A defect pair of a substitutional La impurity at the Hf site and a substitutional Nb impurity at the Hf site (LaHf–NbHf) in m-hafnium(IV) oxide (charge -1, spin 1/2, about C1 symmetry, nucleus: Hf with 7 O at 2.05 to 2.23 Å, 3.38 Å from the atom with the most spin) was studied in r2SCAN on HSE06 geometries (remark: hardly checked against measurements for such a metal; the isotropic part lacks core polarization), where its A_iso(¹⁷⁷Hf) equals 17.5 MHz and its ¹⁷⁷Hf anisotropic hyperfine parameter b (A∥ = a + 2b) equals 0.29 MHz.